DFT results

formula; space group; system; method; remark; result
MeOH adsorbed on Mo(110), with half a layer of O in threefold hollows (2×1); -; intact molecule, surface coverage 0.89 nm^-2; RPBE; -; shortest bond from adsorbate O to surface Mo 2.51 Å
loss of one H atom from adsorbed HCOOH to the Ir(111) surface, leaving HCOO* and H*, at a fluorine precoverage of 11.6 atoms per nm²; -; surface cell area 1.03 nm²; rev-vdW-DF2; not checked against measurements; reaction energy for separately adsorbed reactants and products -0.12 eV
gas-phase fragmentation of Ru(O2CH) into atomic ruthenium and O2CH; -; -; CCSD(T)//ωB97X-D3(BJ); "not checked against measurements; an atom's spin-orbit lowering may be too small"; BDE at 0 K 3.86 eV
InAs (F-43m) with 6.25% of the In atoms replaced by Y (1.1×10²¹ cm⁻³); -; neutral dopants in a periodic supercell, lattice constants fixed at the undoped r2SCAN+rVV10 values, without SOC; HSE06 on r2SCAN geometries; not checked against measurements; "average energy above the valence band maximum of the Y d level in the conduction band 2.90 eV; energy above the valence band edge of the bottom of the conduction-band Y d level 2.90 eV; E_max(Y d level in CB) − Ev 2.90 eV; fractional occupancy f of the Y d resonance in the conduction band 0.0 %; Y character of the Y d level in the conduction band 54 %"
porous organosilicate glass (SiCOH) with two methyl groups to three Si (modelled as Si27C18O45H54); -; one He atom; r2SCAN on r2SCAN+rVV10 geometries; "not checked against measurements; the glass is a bond-switching model; in some cells the top is approximate, as no saddle converged"; "energy barrier for permeation from the gas phase to the highest saddle point on the most favourable path through the glass, median across 5 simulation cells 0.00 eV; migration barrier from the lowest-energy site to the highest saddle point on the most favorable path through the glass, median across 5 simulation cells 0.00 eV"
α-cristobalite SiO2(101) with 4.9 single silanols per nm²; -; "band of the antisymmetric C-H stretch of CH3 bonded to N (the lower in wavenumber of 2 such; 5 modes per cell) at the reacting site after the step O-H* + HfCp(NMe2)3 → O-Hf(C5H5)(NMe2)2* + HNMe2, 1.6 nm² cell"; DFT (PBEsol); "not checked against measurements; the product may have lower forms"; absolute IR intensity A per cell (E-field perpendicular to the surface) 30 km/mol
SiCl2F* → SiClF* + Cl* on the Si-terminated TaSi2(10-12) surface; -; -; r2SCAN+rVV10//rev-vdW-DF2; not checked against measurements; reaction energy for separately adsorbed reactants and products -0.24 eV
monoclinic diarsenic triselenide; -; Sb incorporated on the Se sublattice, 4e position, CN = 2 (As), average neighbour distance 2.45 Å; HSE06 hybrid DFT; not checked against measurements; "charge-state transition level (+/0) referenced to the VBM 0.56 eV; donor ionization energy (+/0) 1.50 eV; acceptor ionization energy (0/−) 1.08 eV; charge-state transition level (0/−) under the CBM 0.98 eV"
CH3CHNHCH3/Ru(0001); -; -; rev-vdW-DF2; -; "shortest C–Ru bond length between adsorbate and surface 2.17 Å; shortest H–Ru bond length between adsorbate and surface 1.98 Å; shortest N–Ru bond length between adsorbate and surface 2.17 Å; C–C bond distance in the adsorbate 1.53 Å; internal C-H bond length of the adsorbate 1.16 Å; maximum C-N bond length within the adsorbate 1.49 Å"
beta-gallium sesquioxide; C2/m; C at an interstitial site, total magnetic moment 0 μB for q = +2 and 1 μB for q = +1; r2SCAN meta-GGA; "one charge is never the lowest (negative U); the host also self-traps holes; such values missed their lab check"; photoluminescence linewidth at 0 K for recombination of a valence-band hole with the defect in charge state +1 0.61 eV
aqueous conversion of [In(C2H3O2)(OH)(H2O)4]⁺ (octahedral, singlet, ligand bound by 1 carboxyl O) to [In(C2H3O2)(OH)(H2O)4]⁺ (pentagonal bipyramidal, singlet, ligand bound by 2 carboxyl O); -; ligand, in any protonation state: acetate; PBE0-D3(BJ)/SMD//B3LYP-D4 with no outer waters; not checked against measurements; standard-state Gibbs free energy change (25 °C) 10.8 kJ mol⁻¹
Y-doped monoclinic HfO2 (P21/c) with Y on 6.25% of cation sites and charge-compensating vacancies on 1.56% of O sites; -; polar-phase (001) in-plane lattice, ε∥ = +1%, this phase in its lowest-energy epitaxial orientation, single quasirandom Hf30Y2O63 supercell; r2SCAN meta-GGA; not checked against measurements; "min(apc, bpc, cpc) 5.096 Å; pseudocubic lattice parameter bpc, with apc ≤ bpc ≤ cpc 5.257 Å; maximum pseudocubic lattice parameter 5.313 Å"
tricarbonyl(2,3-dimethylbutadiene)ruthenium adsorbed on hydroxylated α-Al2O3(0001), with 15.3 bridging OH per nm²; -; intact molecule, surface coverage 0.73 nm^-2; r2SCAN+rVV10; -; "adsorbate net charge from Bader analysis -0.01 e; vacuum level shift ΔE_vac due to adsorption 0.85 eV"
amorphous indium gallium zinc oxide with an atomic ratio of In:Ga:Zn = 3:1:2; -; "O atom (bonded to 1 In, 1 Ga and 2 Zn; 3.25 Å from the defect) at interstitial H (charge +1; as a hydroxyl; nearest metals Zn at 2.3 Å, Zn at 2.3 Å, In at 2.6 Å, In at 2.9 Å and In at 3.0 Å)"; r2SCAN meta-GGA; "not checked against measurements; a learned potential made the glass; without the cell's charged background, about 0.2 eV higher per unit of positive charge; with the core hole its sign may differ"; "initial-state oxygen 1s core-electron binding energy minus its mean value in the film without defects 0.69 eV; ΔEB(O 1s, initial state) with respect to the same site in the defect-free cell 0.19 eV"
gaseous CHCHO; -; -; ωB97M-V//ωB97X-D3(BJ); "not checked against measurements; a species has a lower, rearranged form"; EA (adiabatic) 1.76 eV
(2×1)-reconstructed Si(100) surface with one Si–OH and one Si–H per dimer, all Si–OH on the same side of the row; -; "surface O atom (bonded to H and Si, and to Hf of the adsorbate; 0.1 Å below the adsorbate-free surface's top heavy atom) beside intact adsorbed Hf(OMe)4, adsorbate coverage of 0.85 per nm²"; r2SCAN on r2SCAN+rVV10 geometries; -; "ground-state Bader charge of O -1.46 e; Bader charge of O with the core hole (hole charge included) -1.09 e"
phosphorus incorporated at one Si lattice site 0.5 Å beneath the Si-terminated (112) surface of MoSi2 (tetragonal); -; -; RPBE on rescaled rev-vdW-DF2 geometries; the same calculation in rev-vdW-DF2 missed its lab check on pure metals; "energy change on replacing one silicon atom with phosphorus drawn from gaseous PH3 less 3/2 H2, the removed atom going to solid silicon -0.27 eV; ΔE_seg (this site minus the equivalent site at 4.4 Å depth) -0.49 eV"
BHF2* → BF2* + H* on W(110); -; -; harmonic transition-state theory on rev-vdW-DF2; this method missed its lab check on barriers; "log10(kf/s⁻¹) at 200 °C 12.0; log10(kf/s⁻¹) at 300 °C 12.3; log10(kf/s⁻¹) at 400 °C 12.5; log10 of the reverse rate coefficient in s⁻¹ per surface site at 300 °C, for unit coverages of the reacting species 11.1; log10 of the reactive sticking coefficient at 300 °C 0.0"
amorphous Ta2O5 with 4.7 OH/nm²; -; "MoO2Cl2 adsorbed on a full inhibitor layer of butanethiol (bound by BuSH + OH* → C4H9S* + H2O; 3.1 per nm²), less one molecule per cell,, 1.27 nm² supercell"; transition-state theory on r2SCAN+rVV10; "not checked against measurements; one patch of a glass that a learned potential made; the slab has a lower form; with estimated vibrations"; "Arrhenius parameter Ea of molecular desorption at 400 °C 0.99 eV; log10 of the desorption prefactor of the molecularly adsorbed species in s⁻¹ at 400 °C 17.6; log10 of the molecular desorption rate constant in s⁻¹ at 250 °C 8.0; log10 of the molecular desorption rate constant in s⁻¹ at 400 °C 10.2; log10 of the molecular desorption rate constant in s⁻¹ at 550 °C 11.5"
wurtzite GaN alloyed with In at 33.3% of the cation sites; -; (0001) film, +2% biaxial strain, one Ga32In16N48 SQS; r2SCAN+rVV10; -; "ECN of Ga 4.0; mean Ga bond length 1.979 Å; ECN of In 4.0; mean In bond length 2.150 Å; ECN of N 3.8; mean N bond length 2.019 Å"
S-site Nb in free-standing 2H-MoS2 single layer; -; -; rev-vdW-DF2; such values missed their lab check; "charge-state transition level (+/0) referenced to the VBM 0.78 eV; donor ionization energy (+/0) 0.94 eV; vacuum-referenced (+1/0) charge transition level -5.38 eV; acceptor ionization energy (0/−) 1.88 eV; charge-state transition level (0/−) under the CBM -0.15 eV; vacuum-referenced (0/-1) charge transition level -4.28 eV"
O vacancy near the o-Hf0.5Zr0.5O2(100)/a-SiO2 interface; -; site in the amorphous SiO2 film, 1.9 Å off interface 1, CN = 2 (Si); r2SCAN meta-GGA; "one site in one model; shallow levels aren't counted; the defect moves or rebonds away from this site; a nearby site is lower; a lower state of another sort isn't counted"; "lowest-formation-energy charge state at the VBM of orthorhombic Hf0.5Zr0.5O2 2 e; q_stable at EF = E_CBM of orthorhombic Hf0.5Zr0.5O2 0.00 e"
amorphous indium gallium zinc oxide with an atomic ratio of In:Ga:Zn = 10:1:1; -; O atom (bonded to 3 In at 2.00 to 2.18 Å), quenched structure 1, no defects; r2SCAN with semicore states; "such values missed their lab check; a learned potential made the glass"; ¹⁷O quadrupole coupling constant (C_Q) 3.78 MHz
180°-twisted PtSe2 bilayer with AbC AcB stacking; -; under a normal load of 2 GPa, stacking sequence read from the bottom, uppercase = anion; optB86b-vdW; not checked against measurements; "valence-band maximum (VBM) vs. vacuum above the slab -5.058 eV; conduction band minimum relative to the top vacuum level -4.659 eV"